{"compound": "CoAl", "space_group": "Pm-3m", "system": "free-standing 0.8 nm thick (110) film, 4 atomic layers, with 8.9 N atoms/nm² adsorbed in an ordered layer on the top face, 300 K, current along [001]", "method": "PBEsol", "remark": "not checked against measurements; the adsorbed layer is unstable against desorbing as molecules", "width-normalized ballistic conductance [G₀/nm]": 5.68, "specific ballistic conductance G_b/A [×10¹⁵ S/m²]": 0.551, "ballistic conductance per area normalized to the bulk value": 1.13, "conductivity ratio σ/σ_bulk assuming equal, constant relaxation times": 0.546, "G_bal/G_bal,clean along the same crystal direction": 0.597}
{"compound": "β-Si3N4(0001) with 6.0 OH per nm² and 6.0 NH per nm², after exchanging 6.0 OH per nm² for F", "system": "reaction OH(surface) + HF(g) → F(surface) + H2O(g), simulation cell with a 1.50 nm² cross-section parallel to the surface", "method": "RPBE//r2SCAN+rVV10", "remark": "not checked against measurements; the starting surface has a lower form", "coverage-averaged reaction energy, 0 → this coverage [eV]": -0.46, "avg. reaction energy, initial coverage 4.0 nm⁻², final coverage as stated [eV]": -0.44}
{"compound": "the gas-phase ion-pair formation e⁻ + PH(OMe) → PH⁻ + OCH3⁺ (rearranged) + e⁻", "method": "ωB97M-V//ωB97X-D3(BJ)", "remark": "not checked against measurements", "0 K thermochemical threshold energy [eV]": 9.52}
{"compound": "addition channel of the gas-phase MoOF4 + BH3 reaction leading to MoH(BH2O)F4", "method": "transition-state theory with Eckart tunneling on CCSD(T)//ωB97X-D3(BJ)", "remark": "not checked against measurements; may be far slower at low pressure; its basis overbinds saddles with such heavy atoms, so the barrier is probably too low", "log10 k_HPL at 100 °C (k in cm³/molecule/s)": -19.2, "log10 k_HPL at 200 °C (k in cm³/molecule/s)": -17.8, "log10 k_HPL at 300 °C (k in cm³/molecule/s)": -16.9, "log10 k_HPL at 400 °C (k in cm³/molecule/s)": -16.3}
{"compound": "reaction cyclo[CH(SiH)CHCHCHCH]* → cyclo[CH(Si)CHCHCHCH]* + H* on Si-terminated C49-TiSi2(021) (axes a < c < b)", "method": "RPBE//rev-vdW-DF2", "remark": "not checked against measurements", "reaction energy with each species adsorbed separately [eV]": -0.30}
{"compound": "Zn2SiO4 (amorphous)", "system": "reaction Zn-O + H2O → Zn-OH + H-O of one molecule with one Zn-O bond, scissile bond 1.88 Å, one site picked for a low-lying TS, Zn reaction center bound to 5 O, departing O bound to 1 Si and 1 Zn at 145° from the scissile bond", "method": "r2SCAN+rVV10", "remark": "a learned potential made the glass; other bonds change too; the molecule falls apart with no barrier; includes a lasting rearrangement of the glass; includes a settling of the glass itself", "ZPE(products) − ZPE(free reactant molecule) − ZPE(empty glass) [eV]": 0.11}
{"compound": "SiF2CH3_ads → SiFCH3_ads + F_ads step on the Ru/Si-terminated surface of CsCl-type RuSi(110)", "method": "rev-vdW-DF2", "remark": "this method missed its lab check", "transition-state energy relative to the adsorbed reactant [eV]": 0.76}
{"compound": "clean W(110)", "system": "C atom (in C3H9Si; bonded to 3 H and Si, and to W of the surface; one of 2 alike) of reacted SiMe3Cl (split into C3H9Si (on W) and Cl (on W)), adsorption density 0.88 nm⁻²", "method": "RPBE ΔSCF on r2SCAN+rVV10 geometries", "remark": "not checked against measurements; other products may be lower", "C 1s core-level shift relative to C bonded to 3 H and Si in gas-phase SiMe3Cl (adsorbate-free surface's work function added) [eV]": -1.50}
{"compound": "gaseous Ge(SiH3)", "system": "name: (silyl)germanium", "method": "binary-encounter-Bethe (BEB) theory on Hartree-Fock orbitals with an ωB97M-V threshold", "remark": "not checked against measurements", "peak electron-impact total ionization cross section (TICS) [Å²]": 9.20, "electron energy at which the ionization cross section peaks [eV]": 50}
{"compound": "180° wall between polar domains on the (31-40) plane of wurtzite CuBr", "system": "IDB* structure, kink-kink separation 3.5 cells, kink-mediated wall motion using the existing kinks, ε_biax = -3% (⊥ polar axis)", "method": "r2SCAN+rVV10", "remark": "this method missed its lab check", "excess thickness due to the domain wall [pm]": -15}
{"compound": "bond-breaking step that turns adsorbed CH2CHCCH into adsorbed CH2CHCC plus hydrogen adatom on Al/Rh-terminated RhAl(110)", "method": "r2SCAN+rVV10//rev-vdW-DF2", "remark": "the same calculation in rev-vdW-DF2 missed its lab check", "transition-state energy relative to the adsorbed reactant [eV]": 1.31, "transition-state energy relative to the gas-phase reactant [eV]": -1.37}
{"compound": "N_O in amorphous In-Ga-Zn-O (In:Ga:Zn = 1:1:2)", "system": "O site originally coordinated by Ga (1.90 Å), two Zn (2.08 and 2.25 Å) and In (2.09 Å)", "method": "HSE06 (relaxed in HSE06)", "remark": "a learned potential made the glass; not checked against measurements, and a related check on crystals missed; one site in one model", "effective correlation energy U [eV]": -0.09}
{"compound": "T-phase (P42/nmc) ZrO2 (112) film with 8 layers of metal ions and vacuum on both sides", "system": "Miller indices referred to a 3.6 × 3.6 × 5.2 Å cell, under -3% biaxial strain, clean surfaces", "method": "r2SCAN+rVV10", "remark": "not checked against measurements; it may have no barrier to the lower form; only metastable", "mean cation–anion bond length in cation layer 1 (numbered from the surface, average of the two faces) [Å]": 2.117, "mean cation–anion bond length in cation layer 2 (numbered from the surface, average of the two faces) [Å]": 2.112, "mean cation–anion bond length in cation layer 3 (numbered from the surface, average of the two faces) [Å]": 2.163, "mean cation–anion bond length in cation layer 4 (numbered from the surface, average of the two faces) [Å]": 2.128}
{"compound": "gas-phase reaction PtF2 → PtF + F", "method": "r2SCAN-D4//PBE0-D3(BJ)", "remark": "not checked against measurements; spin-orbit coupling is treated only roughly; the program warned about an electronic state", "ΔH_diss(298 K) of the bond [kJ/mol]": 481.7}
{"compound": "Si(111):F with one F per top Si", "system": "etch step (*Si)3Si• + FNO(g) → (*Si)3SiF + NO(g) (the dangling bond taking F from FNO), simulation cell with a 1.15 nm² cross-section parallel to the surface", "method": "HSE06-D3(BJ)//r2SCAN+rVV10 with a CCSD(T) cluster correction", "remark": "this method missed its lab check on barriers; no saddle was found; semilocal DFT tends to lower or remove radicals' barriers", "overall activation barrier including product desorption (maximum energy increase from any state to a subsequent one) [eV]": 0.08}
{"compound": "alpha-quartz O2Si", "space_group": "P3221", "system": "As replacing Si (AsSi), ground-state configuration in each charge state", "method": "DD-r2SCAN", "remark": "not checked against measurements", "algebraically smallest eigenvalue of P_ij, the elastic dipole tensor, in the +1 charge state with E_F at the valence-band edge (positive if the crystal expands) [eV]": -2.7, "median eigenvalue of P_ij for q = +1 and E_F = E_v (positive = lattice expansion) [eV]": -1.9, "maximum principal elastic dipole, charge +1, E_F − E_VBM = 0 (positive for expansion) [eV]": -0.9}
{"compound": "Σ21 (4-21)[11-2] symmetric tilt grain boundary in L12 Al3Sc", "method": "r²SCAN", "minimum Al-Al distance [Å]": 2.57, "min. Al-Sc interatomic distance, d_min [Å]": 2.75, "minimum Sc-Sc distance [Å]": 3.11}
{"compound": "rearranged configuration of clean monoclinic HfO2(001) after HBr adsorption at 8.5 molecules/nm²", "system": "removal of one surface atom as H2O(g), simulation cell with a 1.05 nm² cross-section parallel to the surface", "method": "RPBE//r2SCAN+rVV10", "remark": "not checked against measurements; a rebuilt layer, which a real surface needn't reach; an upper bound", "lowest-energy removal cost among the sites examined, any ligands taken off the surface [eV]": 0.82}
{"compound": "0.5 ML O(3-fold hollow)/Mo(110)-(2×1)", "system": "Cl atom (in Cl3Hf; bonded to Hf, and to 2 Mo of the surface) of the adsorbed product of the step HfCl4 → HfCl3* + Cl*, adsorption density 0.89 nm⁻²", "method": "PBEsol ΔSCF on r2SCAN+rVV10 geometries", "remark": "its lab check passed, but had no case like this; the product may have lower forms", "chlorine 2p3/2 electron binding energy below the Fermi level after calibration against a single experimental peak [eV]": 198.85}
{"compound": "a-InGaZnO4 obtained at a quenching rate of 3 K ps⁻¹", "system": "In atom (bonded to 5 O; to 6 O without the defect; 3.53 Å from the defect) at interstitial H (charge +1; as a hydroxyl; nearest metals Zn at 2.5 Å, In at 2.6 Å, Ga at 2.9 Å, Zn at 2.9 Å and Zn at 3.1 Å)", "method": "HSE06 on r2SCAN geometries", "remark": "such values missed their lab check, which had only other elements; a learned potential made the glass; includes a lasting rearrangement of the glass", "¹¹⁵In quadrupolar coupling constant C_Q [MHz]": 363}
{"compound": "In-Ga-O in the amorphous phase (In:Ga at. ratio 3:1)", "system": "O atom (bonded to 3 In at 2.13 to 2.24 Å), pristine structure from quench run 2", "method": "HSE06 on r2SCAN geometries", "remark": "such values missed their lab check; a learned potential made the glass", "C_Q(¹⁷O) [MHz]": 3.93}
{"compound": "Ti(HBr)NBr3 adsorbed on TiN(100) exposing both N and Ti atoms", "method": "r2SCAN+rVV10//rev-vdW-DF2", "remark": "the same calculation in rev-vdW-DF2 missed its lab check", "formation energy ΔE_f with respect to solid titanium and gaseous HBr, NH3 and H2 [eV]": -7.85}
{"compound": "an O vacancy near the interface of orthorhombic Hf0.5Zr0.5O2(100) on amorphous SiO2", "system": "5.0 Å into the amorphous SiO2 from interface 1, total charge 0, reaction: Si-Si + H2O → Si-OH + H-Si", "method": "r2SCAN+rVV10", "remark": "one path at one site in one model; may include a change elsewhere in the stack; the products have a lower arrangement; not checked against measurements", "final-state energy relative to the isolated neutral site and gas-phase H2O [eV]": -1.87}
{"compound": "AlCl adsorbed on the Al-terminated Al3Ta(110) surface", "method": "detailed balance with unit sticking on rev-vdW-DF2", "remark": "this method missed its lab check on binding energies; some starts fell apart, so it may be short-lived", "log10 k_des (s⁻¹) at 200 °C": 0.8, "log10 k_des (s⁻¹) at 300 °C": 3.4, "log10 k_des (s⁻¹) at 400 °C": 5.2}